Task: estimate the HSE result for an atomically thin sheet of PdTa2Te6 (C2/m, No. 12) (1 layer).
Answer: calculated energy gap 0.0 eV

Q: What does r²SCAN give for Pt incorporated on the Ta sublattice (Pt_{Ta}) in Ca2Ta2O7 (Fd-3m, No. 227) (1 in 8)?
A: The calculated largest energy gap near the Fermi level is 2.227 eV and the calculated energy gap between occupied and unoccupied states is 0.000 eV.

Q: What does rVV10 give for a sheet of SbP (R3m) (3 layers)?
A: The cleaving energy is 0.8 J m-2.

Task: estimate the r²SCAN result for Ca2Zn3Al (P63/mmc, No. 194).
Answer: E_f -0.3 eV per atom